Calculated properties

Task: estimate the r2SCAN-D4//ωB97X-D3(BJ) result for the gas-phase dissociation AlH(vinyl) → Al(vinyl) + H (remark: not checked against measurements).
Answer: bond dissociation energy at 0 K 2.20 eV